Computed values

β-Cu₂P₂O₇, in the unit cell of Mn₂P₂O₇
functional: LDA+U
maximum site-projected spin moment: 0.660 μB

InScZnO4 in R3m
functional: HSE
calculated smallest direct gap: 3.496 eV

Li₂ScInO₄ in I4̄m2
functional: GGA-PBEsol
calculated smallest direct gap: 3.365 eV

W₃S₄Se₂, 2D slab, isotropic in-plane strain of +1.2%
functional: LDA
calculated smallest direct gap: 1.553 eV